DFT results

compound & theory & computed band gap [eV] \\
\hline
layered antiperovskite Na4OI2 & rev-vdW-DF2 & 2.31 \\